Computed values

With HSE, we obtain for a regular Si atom (as a self-trapping site) near the interface of HfO2/SiO2 on Si(001) (0.2 Å into the amorphous HfO2 from interface 2, the first interface of SiO2 with HfO2, at a site bonded to 4 O, Fermi level at the VBM of Si) (remark: one site in one model; not checked against measurements) a ΔE_f for charge 0 relative to the neutral site as built of 0.00 eV.